Simulation summary

[PBE] ZnSnN2 (P-6m2), neutral N vacancy (next to 3 Sn and 2 Zn), 32-atom cell: average outward breathing displacement of the defect's nearest neighbours = -0.031 Å, max. displacement of host atoms = 0.097 Å
[PBEsol] MgZnSn2O6 (R3), neutral Sn vacancy (site 1 of 2), 40-atom cell: average outward breathing displacement of the defect's nearest neighbours = 0.203 Å, max. displacement of host atoms = 0.277 Å
[r²SCAN] ordered Sc0.5In0.5N (Pmn21), neutral Sc vacancy defect (Vac_Sc), 32-atom cell: average outward breathing displacement of the defect's nearest neighbours = 0.284 Å, max. displacement of host atoms = 0.327 Å
[PBE] ordered Si0.125Ge0.875 (Pmm2), neutral Ge vacancy defect (Vac_Ge) (site 2 of 5), 32-atom cell: average outward breathing displacement of the defect's nearest neighbours = -0.232 Å, max. displacement of host atoms = 0.266 Å
[PBE] Li2 Nb1 O6 Ta1 (R3), neutral Nb vacancy defect (Vac_Nb), 40-atom cell: average outward breathing displacement of the defect's nearest neighbours = 0.312 Å, max. displacement of host atoms = 0.586 Å
[PBEsol] Ga3N2P (P3m1), neutral Ga-on-N antisite (site 3 of 4), 36-atom cell: average outward breathing displacement of the defect's nearest neighbours = 0.282 Å, max. displacement of host atoms = 0.356 Å
[PBE] B3 N2 P1 (Cm), neutral P vacancy defect (Vac_P) (site 2 of 2), 36-atom cell: average outward breathing displacement of the defect's nearest neighbours = -0.153 Å, max. displacement of host atoms = 0.420 Å
[PBE] GeSi5N8 (R-3m), neutral N vacancy (next to 4 Si), 28-atom cell: average outward breathing displacement of the defect's nearest neighbours = 0.035 Å, max. displacement of host atoms = 0.054 Å